When monolayer H-MoTe2 on a polar monolayer of CuInP2S6 (√3×√3 on 1×1 cells, rotated by 30°, the polar layer strained to fit, as the polar layer's dipole switches from away from H-MoTe2 to toward it) is calculated with HSE06 on r²SCAN+rVV10 geometries (remark: not checked against measurements), the change in the valence band offset (H-MoTe2's edge minus the polar layer's) is -0.592 eV, the change in the conduction band offset (H-MoTe2's edge minus the polar layer's) is -0.666 eV and the change in the mean electrostatic potential at H-MoTe2's atoms relative to the polar layer's is 0.613 V. When a vertical heterostructure of one SnS2 monolayer on one polar α-In2Se3-type Ga2S3 monolayer (1×1 stacked on 1×1, lattice mismatch accommodated by straining the polar layer, when its dipole moment, initially directed away from SnS2, is reversed) is calculated with rev-vdW-DF2 with spin-orbit coupling (remark: not checked against measurements), the change in valence band offset (SnS2 VBM minus polar-layer VBM) is -1.313 eV, the CBO change (SnS2 minus polar layer) is -1.504 eV and the mean electrostatic potential shift Δφ at the atoms of SnS2 minus that at the atoms of the polar layer is 1.274 V. We ran HSE06 on r²SCAN+rVV10 geometries on monolayer HfSe2 on a polar monolayer of α-In2Se3-type In2S3 (1×1 on 1×1 cells, the polar layer strained to fit, as the polar layer's dipole switches from away from HfSe2 to toward it) (remark: not checked against measurements) and found that its change in valence band offset (HfSe2 VBM minus polar-layer VBM) is -1.737 eV, its CBO change (HfSe2 minus polar layer) is -1.641 eV and its mean electrostatic potential shift Δφ at the atoms of HfSe2 minus that at the atoms of the polar layer is 1.702 V. When a vertical heterostructure of one HfSe2 monolayer on one polar α-In2Se3-type Ga2Se3 monolayer (1×1 stacked on 1×1, lattice mismatch accommodated by straining the polar layer, when its dipole moment, initially directed away from HfSe2, is reversed) is calculated with HSE06 on r²SCAN+rVV10 geometries (remark: not checked against measurements), the change in valence band offset (HfSe2 VBM minus polar-layer VBM) is -1.355 eV, the CBO change (HfSe2 minus polar layer) is -1.211 eV and the mean electrostatic potential shift Δφ at the atoms of HfSe2 minus that at the atoms of the polar layer is 1.307 V.